r2SCAN+U gives CaV4O8 (space group C2/m) an electron DOS effective mass of 5.3 mₑ, an effective density of states at the conduction band edge at 300 K of 3.1e+20 cm^-3, an E(next same-spin CB) − E(lowest CB) of 0.16 eV, a ΔE from CBM to opposite-spin CBM of 0.73 eV, a m_h* of 2.2 mₑ and a m_h* (DOS) of 2.0 mₑ.
r2SCAN+rVV10 predicts that (C₈H₆O₄)(C₄H₄N₂) (space group P1̄, #2) has an electron DOS effective mass of 8.0 mₑ, an effective density of states at the conduction band edge at 300 K of 5.6e+20 cm^-3, an energy offset of the second conduction band from the first of 0.04 eV, a m_h* of 2.2 mₑ, a m_h* (DOS) of 4.3 mₑ and an effective density of states for holes at T = 300 K of 2.2e+20 cm^-3.
r2SCAN+rVV10 gives LiSn₂BrCl₄ (space group C2/m, #12) an electron DOS effective mass of 0.53 mₑ, an effective density of states at the conduction band edge at 300 K of 9.6e+18 cm^-3, an energy offset of the second conduction band from the first of 0.32 eV, a m_h* of 1.5 mₑ, a m_h* (DOS) of 2.2 mₑ and an effective density of states for holes at T = 300 K of 8e+19 cm^-3.
r2SCAN+rVV10 gives C₁₁H₁₃N₅ (space group C2/c, #15) an electron DOS effective mass of 2.7 mₑ, an effective density of states at the conduction band edge at 300 K of 1.1e+20 cm^-3, an energy offset of the second conduction band from the first of 0.00 eV, a m_h* of 3.7 mₑ, a m_h* (DOS) of 3.7 mₑ and an effective density of states for holes at T = 300 K of 1.8e+20 cm^-3.
DFT (r2SCAN) gives lanthanum gold sulfide (La₂AuS₄) (space group P2₁/c, #14) an electron DOS effective mass of 2.1 mₑ, an effective density of states at the conduction band edge at 300 K of 7.8e+19 cm^-3, an energy offset of the second conduction band from the first of 0.00 eV, a m_h* of 1.6 mₑ, a m_h* (DOS) of 3.7 mₑ and an effective density of states for holes at T = 300 K of 1.8e+20 cm^-3.
r2SCAN+rVV10 predicts that rubidium yttrium plutonium chloride (RbYPuCl₆) (space group P3̄1c, #163) has an electron DOS effective mass of 7.8 mₑ, an effective density of states at the conduction band edge at 300 K of 5.4e+20 cm^-3, an E(next same-spin CB) − E(lowest CB) of 0.00 eV, a ΔE from CBM to opposite-spin CBM of 0.14 eV, a m_h* (DOS) of 24 mₑ and an effective density of states for holes at T = 300 K of 2.9e+21 cm^-3.
DFT (r2SCAN) predicts that diamond cubic elemental silicon (space group Fd3̄m, #227) has an electron DOS effective mass of 1.1 mₑ, an effective density of states at the conduction band edge at 300 K of 2.9e+19 cm^-3, an energy offset of the second conduction band from the first of 0.13 eV, a m_h* of 0.30 mₑ, a m_h* (DOS) of 1.2 mₑ and an effective density of states for holes at T = 300 K of 3.1e+19 cm^-3. As measured, it has a hole mass of 0.49 m_e (300 K).
DFT (r2SCAN) gives radium osmium oxide (Ra₃OsO₇) (space group P4/mbm, #127) an electron DOS effective mass of 1.7 mₑ, an effective density of states at the conduction band edge at 300 K of 5.5e+19 cm^-3, an energy offset of the second conduction band from the first of 0.07 eV, a m_h* of 1.4 mₑ, a m_h* (DOS) of 5.2 mₑ and an effective density of states for holes at T = 300 K of 3e+20 cm^-3.
DFT (r2SCAN) predicts that KB₂₁H₁₈ (space group C2, #5) has an electron DOS effective mass of 8.8 mₑ, an effective density of states at the conduction band edge at 300 K of 6.5e+20 cm^-3, an energy offset of the second conduction band from the first of 0.01 eV, a m_h* of 20 mₑ, a m_h* (DOS) of 16 mₑ and an effective density of states for holes at T = 300 K of 1.6e+21 cm^-3.
r2SCAN+rVV10 predicts that C₁₂H₆F₄ (space group P1̄, #2) has an electron DOS effective mass of 3.6 mₑ, an effective density of states at the conduction band edge at 300 K of 1.7e+20 cm^-3, an energy offset of the second conduction band from the first of 1.65 eV, a m_h* of 5.9 mₑ, a m_h* (DOS) of 8.8 mₑ and an effective density of states for holes at T = 300 K of 6.6e+20 cm^-3.
r2SCAN+rVV10 gives C₂₈H₂₄Cu₂N₆O₁₂ (space group P1̄, #2) an electron DOS effective mass of 19 mₑ, an effective density of states at the conduction band edge at 300 K of 2e+21 cm^-3, an E(next same-spin CB) − E(lowest CB) of 0.44 eV, a m_h* of 16 mₑ, a m_h* (DOS) of 8.0 mₑ and an effective density of states for holes at T = 300 K of 5.7e+20 cm^-3.
DFT (r2SCAN) predicts that Ca3NpN4 (space group I4/mmm) has an electron DOS effective mass of 11 mₑ, an effective density of states at the conduction band edge at 300 K of 9.6e+20 cm^-3, an E(next same-spin CB) − E(lowest CB) of 0.01 eV, a m_h* (DOS) of 25 mₑ, an effective density of states for holes at T = 300 K of 3.1e+21 cm^-3 and a separation of the two highest valence bands in the VBM spin channel of 0.10 eV.
r2SCAN+rVV10 gives C8H11Cl2O2PPd (space group P-1) an electron DOS effective mass of 13 mₑ, an effective density of states at the conduction band edge at 300 K of 1.2e+21 cm^-3, an energy offset of the second conduction band from the first of 0.14 eV, a m_h* (DOS) of 27 mₑ, an effective density of states for holes at T = 300 K of 3.6e+21 cm^-3 and a splitting of the top two valence bands of 0.01 eV.
r2SCAN+U predicts that lithium manganese fluoride (Li₃MnF₅) (space group P1̄, #2) has an electron DOS effective mass of 0.56 mₑ, an effective density of states at the conduction band edge at 300 K of 1.1e+19 cm^-3, an E(next same-spin CB) − E(lowest CB) of 0.58 eV, a ΔE from CBM to opposite-spin CBM of 0.04 eV, a m_h* (DOS) of 15 mₑ and an effective density of states for holes at T = 300 K of 1.5e+21 cm^-3.
r2SCAN+rVV10 gives cesium potassium thallium hydride (Cs₃KTl₂H₆) (space group P3̄m1, #164) an electron DOS effective mass of 0.62 mₑ, an effective density of states at the conduction band edge at 300 K of 1.2e+19 cm^-3, an energy offset of the second conduction band from the first of 1.33 eV, a m_h* of 0.63 mₑ, a m_h* (DOS) of 0.74 mₑ and an effective density of states for holes at T = 300 K of 1.6e+19 cm^-3.
r2SCAN+U gives GaCrCl₂F (space group P4/mmm, #123) an electron DOS effective mass of 0.34 mₑ, an effective density of states at the conduction band edge at 300 K of 5e+18 cm^-3, an E(next same-spin CB) − E(lowest CB) of 0.34 eV, a m_h* of 1.9 mₑ, a m_h* (DOS) of 5.2 mₑ and an effective density of states for holes at T = 300 K of 3e+20 cm^-3.
r2SCAN+rVV10 predicts that C₁₆H₁₆BrNO (space group P2₁, #4) has an electron DOS effective mass of 6.6 mₑ, an effective density of states at the conduction band edge at 300 K of 4.2e+20 cm^-3, an energy offset of the second conduction band from the first of 0.00 eV, a m_h* of 4.3 mₑ, a m_h* (DOS) of 6.0 mₑ and an effective density of states for holes at T = 300 K of 3.7e+20 cm^-3.
DFT (r2SCAN) gives BaHI₃O₉ (space group P2₁/c, #14) an electron DOS effective mass of 2.6 mₑ, an effective density of states at the conduction band edge at 300 K of 1.1e+20 cm^-3, an energy offset of the second conduction band from the first of 0.03 eV, a m_h* of 4.9 mₑ, a m_h* (DOS) of 5.7 mₑ and an effective density of states for holes at T = 300 K of 3.4e+20 cm^-3.
r2SCAN+rVV10 predicts that C₂₂H₁₈N₄O₂S₂ (space group P1̄, #2) has an electron DOS effective mass of 4.1 mₑ, an effective density of states at the conduction band edge at 300 K of 2.1e+20 cm^-3, an energy offset of the second conduction band from the first of 0.86 eV, a m_h* of 5.5 mₑ, a m_h* (DOS) of 10 mₑ and an effective density of states for holes at T = 300 K of 7.9e+20 cm^-3.
r2SCAN+U+rVV10 gives Mn(NH₃)₂Cl₂ (space group C2/m, #12) an electron DOS effective mass of 0.42 mₑ, an effective density of states at the conduction band edge at 300 K of 6.8e+18 cm^-3, an E(next same-spin CB) − E(lowest CB) of 0.27 eV, a m_h* of 3.9 mₑ, a m_h* (DOS) of 7.9 mₑ and an effective density of states for holes at T = 300 K of 5.5e+20 cm^-3.
DFT (r2SCAN) predicts that FrNb(PO₄)₂ (space group C2/m, #12) has an electron DOS effective mass of 2.3 mₑ, an effective density of states at the conduction band edge at 300 K of 8.5e+19 cm^-3, an energy offset of the second conduction band from the first of 0.12 eV, a m_h* of 4.8 mₑ, a m_h* (DOS) of 5.5 mₑ and an effective density of states for holes at T = 300 K of 3.2e+20 cm^-3.
r2SCAN+rVV10 gives LaBiOSe2 (space group P4/nmm) an electron DOS effective mass of 0.90 mₑ, an effective density of states at the conduction band edge at 300 K of 2.2e+19 cm^-3, an energy offset of the second conduction band from the first of 0.00 eV, a m_h* of 0.23 mₑ, a m_h* (DOS) of 1.2 mₑ and an effective density of states for holes at T = 300 K of 3.3e+19 cm^-3.
DFT (r2SCAN) gives silver zinc fluoride (Ag₂ZnF₆) (space group P2₁/c, #14) an electron DOS effective mass of 15 mₑ, an effective density of states at the conduction band edge at 300 K of 1.4e+21 cm^-3, an E(next same-spin CB) − E(lowest CB) of 0.00 eV, a m_h* of 19 mₑ, a m_h* (DOS) of 19 mₑ and an effective density of states for holes at T = 300 K of 2e+21 cm^-3.
DFT (r2SCAN) predicts that Ho₃CuGeS₇ (space group P6₃, #173) has an electron DOS effective mass of 1.2 mₑ, an effective density of states at the conduction band edge at 300 K of 3.1e+19 cm^-3, an energy offset of the second conduction band from the first of 0.41 eV, a m_h* of 1.2 mₑ, a m_h* (DOS) of 2.0 mₑ and an effective density of states for holes at T = 300 K of 6.9e+19 cm^-3.
DFT (r2SCAN) gives Ag10Si4O13 (space group P-1) an electron DOS effective mass of 0.52 mₑ, an effective density of states at the conduction band edge at 300 K of 9.4e+18 cm^-3, an energy offset of the second conduction band from the first of 1.32 eV, a m_h* of 7.1 mₑ, a m_h* (DOS) of 8.3 mₑ and an effective density of states for holes at T = 300 K of 6e+20 cm^-3.
r2SCAN+rVV10 gives C₁₇H₁₆ClNO (space group P2₁, #4) an electron DOS effective mass of 5.4 mₑ, an effective density of states at the conduction band edge at 300 K of 3.2e+20 cm^-3, an energy offset of the second conduction band from the first of 0.09 eV, a m_h* of 3.9 mₑ, a m_h* (DOS) of 5.7 mₑ and an effective density of states for holes at T = 300 K of 3.5e+20 cm^-3.
DFT (r2SCAN) predicts that zinc aluminum fluoride (ZnAlF₅) (space group Immm, #71) has an electron DOS effective mass of 0.57 mₑ, an effective density of states at the conduction band edge at 300 K of 1.1e+19 cm^-3, an energy offset of the second conduction band from the first of 4.77 eV, a m_h* of 6.4 mₑ, a m_h* (DOS) of 10 mₑ and an effective density of states for holes at T = 300 K of 8.4e+20 cm^-3.
r2SCAN+U predicts that K3Cr(OH)6 (space group R-3c) has an electron DOS effective mass of 0.58 mₑ, an effective density of states at the conduction band edge at 300 K of 1.1e+19 cm^-3, an E(next same-spin CB) − E(lowest CB) of 0.68 eV, a m_h* of 39 mₑ, a m_h* (DOS) of 26 mₑ and an effective density of states for holes at T = 300 K of 3.4e+21 cm^-3.
DFT (r2SCAN) gives sodium lithium vanadium oxide (NaLi₃V₄O₁₂) (space group C2, #5) an electron DOS effective mass of 15 mₑ, an effective density of states at the conduction band edge at 300 K of 1.5e+21 cm^-3, an energy offset of the second conduction band from the first of 0.01 eV, a m_h* of 5.2 mₑ, a m_h* (DOS) of 6.5 mₑ and an effective density of states for holes at T = 300 K of 4.2e+20 cm^-3.
r2SCAN+rVV10 predicts that Ba₈Bi₄H₂O (space group I4/mmm, #139) has an electron DOS effective mass of 0.33 mₑ, an effective density of states at the conduction band edge at 300 K of 4.8e+18 cm^-3, an energy offset of the second conduction band from the first of 0.05 eV, a m_h* of 0.40 mₑ, a m_h* (DOS) of 1.0 mₑ and an effective density of states for holes at T = 300 K of 2.6e+19 cm^-3.
DFT (r2SCAN) predicts that Na4Dy3PuS8 (space group R-3m) has an electron DOS effective mass of 9.2 mₑ, an effective density of states at the conduction band edge at 300 K of 7e+20 cm^-3, an E(next same-spin CB) − E(lowest CB) of 0.03 eV, a ΔE from CBM to opposite-spin CBM of 0.48 eV, a m_h* (DOS) of 13 mₑ and an effective density of states for holes at T = 300 K of 1.2e+21 cm^-3.
r2SCAN+U+rVV10 predicts that CsMnBr3 (space group R-3m) has an electron DOS effective mass of 1.1 mₑ, an effective density of states at the conduction band edge at 300 K of 2.9e+19 cm^-3, an E(next same-spin CB) − E(lowest CB) of 0.01 eV, a m_h* of 4.6 mₑ, a m_h* (DOS) of 8.7 mₑ and an effective density of states for holes at T = 300 K of 6.4e+20 cm^-3.